First-principles data

According to DFT (r2SCAN), TiNb2B6 (P6/mmm) has a density of 6.13 g/cm³, an energy above competing phases of 1 meV/atom and a states at Fermi level of 0.26 per eV per atom. According to RPBE, the MgB2C2 (1 0 0) surface (Pnnm) has an adsorption energy of C by RPBE of 3.99 eV. At the DFT (r2SCAN) level, the Ti4WGe3 (2 1 1) surface (I4/mcm) shows a work function of 4.28 eV. At the DFT (r2SCAN) level, YInTe2 (R-3m) shows a bulk modulus of 32 GPa.